Calculated properties

Q: What does r²SCAN+rVV10//rev-vdW-DF2 give for the reaction CH3CH2CH2C* → CH3CH2CHC* + H* on Si-terminated HfSi(210) (axes b < c < a) (remark: the same calculation in rev-vdW-DF2 missed its lab check)?
A: The transition-state energy relative to the adsorbed reactant is 0.60 eV.

Task: estimate the r²SCAN+rVV10//rev-vdW-DF2 result for the reaction CHCHCCHCHCO* → CHCHCCHCH* + CO* on Rh(100) (remark: the same calculation in rev-vdW-DF2 missed its lab check).
Answer: transition-state energy relative to the adsorbed reactant 0.61 eV

Q: What does r²SCAN+rVV10//rev-vdW-DF2 give for the reaction MoH2Cp2* → MoHCp2* + H* on Si-terminated tetragonal MoSi2(112) precovered with 4.8 CH3 per nm² (surface cell area 1.65 nm²) (remark: the same calculation in rev-vdW-DF2 missed its lab check on clean surfaces' barriers; the surface itself rearranges; the layer rearranges into a higher form than its reference, and a lower one may exist)?
A: The transition-state energy relative to the adsorbed reactant is 0.77 eV and the transition-state energy referenced to the vapor-phase reactant is 0.27 eV.

Q: What does RPBE//rev-vdW-DF2 give for the reaction MoO2(acac)2* → MoO2(acac)* + acac* on Mo(110) precovered with 4.6 NH per nm² (1.75 nm² cell, acac: acetylacetonate) (remark: only an estimate, as no saddle converged)?
A: The transition-state energy relative to the adsorbed reactant is 1.34 eV, the transition-state energy referenced to the vapor-phase reactant is -0.59 eV and the change in apparent activation energy relative to the clean surface, both measured from the gas phase is 1.93 eV.

Q: What does optB88-vdW//rev-vdW-DF2 give for the reaction Al(Me-amd)(C2H5)* → Al(C2H5)* + Me-amd* on Al-terminated Ni2Al3(10-11) (Me-amd: N,N'-dimethylacetamidinate) (remark: the same calculation in rev-vdW-DF2 missed its lab check; DFT didn't follow the whole path)?
A: The transition-state energy relative to the adsorbed reactant is 1.07 eV.

Q: What does rev-vdW-DF2 give for the reaction Al(CH3)2Cl* → Al(CH3)2* + Cl* on Al-terminated θ-CuAl2(001) precovered with 8.2 Cl per nm² (surface cell area 1.46 nm²) (remark: this method missed its lab check on clean surfaces' barriers; the surface itself rearranges; the layer rearranges into a higher form than its reference, and a lower one may exist; only an estimate, as no saddle converged)?
A: The transition-state energy relative to the adsorbed reactant is 1.40 eV and the transition-state energy referenced to the vapor-phase reactant is 0.97 eV.

Task: estimate the optB88-vdW//rev-vdW-DF2 result for the reaction TiCp2* → Ti(cyclo[CCHCHCHCH])(Cp)* + H* on Si/Ti-terminated Ti5Si3(0001) (remark: the same calculation in rev-vdW-DF2 missed its lab check; the program warned about an electronic state).
Answer: transition-state energy relative to the adsorbed reactant 0.78 eV

Task: estimate the r²SCAN+rVV10//rev-vdW-DF2 result for the reaction SiN(CH3)2* → N(CH3)2* + Si* on Ni/Si-terminated NiSi(010) (axes b < a < c) (remark: the same calculation in rev-vdW-DF2 missed its lab check).
Answer: transition-state energy relative to the adsorbed reactant 0.28 eV

Q: What does r²SCAN+rVV10//rev-vdW-DF2 give for the N2O* → NO* + N* step on an Ru(0001) slab with 3.1 Me-amd per nm² already adsorbed (1.59 nm² cell, Me-amd: N,N'-dimethylacetamidinate) (remark: the same calculation in rev-vdW-DF2 missed its lab check on clean surfaces' barriers)?
A: The transition-state energy relative to the adsorbed reactant is 0.27 eV and the transition-state energy referenced to the vapor-phase reactant is -1.22 eV.

Task: estimate the RPBE//rev-vdW-DF2 result for the reaction Hf(NH2)Cp2Cl2* → Hf(HCl)Cp2(NH)Cl* on Hf/N-terminated HfN(100) (remark: an adsorbate's ring lies on the surface, and has nearly left its metal; the path's real top is probably higher; only an estimate, as no saddle converged).
Answer: transition-state energy relative to the adsorbed reactant 2.61 eV

Task: estimate the rev-vdW-DF2 result for the surface step CCCHC(C)O* → CHCC* + CCO* on aluminum/copper-terminated η2-CuAl(001), cell axes b < c < a (remark: this method missed its lab check; the surface itself rearranges; a much lower path may exist).
Answer: transition-state energy relative to the adsorbed reactant 1.50 eV

Q: What does r²SCAN+rVV10//rev-vdW-DF2 give for the decomposition of surface-bound CH3C(CH)(CH3)NH2 to surface-bound CH3C(C)(CH3)NH2 and hydrogen adatom on W(110) (remark: the same calculation in rev-vdW-DF2 missed its lab check)?
A: The transition-state energy relative to the adsorbed reactant is 0.24 eV.

Task: estimate the RPBE//rev-vdW-DF2 result for the reaction CHCCHCHCHC* → CCHCHCHC* + CH* on Pt(111).
Answer: transition-state energy relative to the adsorbed reactant 1.20 eV

Q: What does RPBE//rev-vdW-DF2 give for the reaction Si3H8* → SiH3SiHSiH3* + H* on Si-terminated tetragonal WSi2(112) precovered with 8.0 Cl per nm² (1.24 nm² cell) (remark: the surface itself rearranges; the layer rearranges into a lower form than its reference; the layer has a lower arrangement that the search missed; counts from the reactant's rearranged layer; the top may be too high, as its layer is in a higher form than the reactant's; may include a further rebuilding of the surface; the reactant is unbound in this method, so this means little)?
A: The transition-state energy relative to the adsorbed reactant is 2.31 eV.

Q: What does r²SCAN+rVV10//rev-vdW-DF2 give for the reaction Ti(N(CH3)2)2Cl2* → Ti(CH3NCH2)(N(CH3)2)Cl2* + H* on Si-terminated C54-TiSi2(111) precovered with 8.8 Cl per nm² (surface cell area 1.36 nm²) (remark: the same calculation in rev-vdW-DF2 missed its lab check on clean surfaces' barriers; the surface itself rearranges; the layer rearranges into a lower form than its reference; the barrier may be too high, as the path starts above the reactants' lowest state; counts from the reactant's rearranged layer; the top may be too high, as its layer is in a higher form than the reactant's; the search may have missed a lower arrangement of the layer; may include a further rebuilding of the surface)?
A: The transition-state energy relative to the adsorbed reactant is 1.75 eV.

Task: estimate the optB88-vdW//rev-vdW-DF2 result for the decomposition of SiHCH3* to SiCH3* and H* on the Sc/Si-terminated (010) surface of ScSi indexed with c < a < b (remark: the same calculation in rev-vdW-DF2 missed its lab check).
Answer: transition-state energy relative to the adsorbed reactant 0.47 eV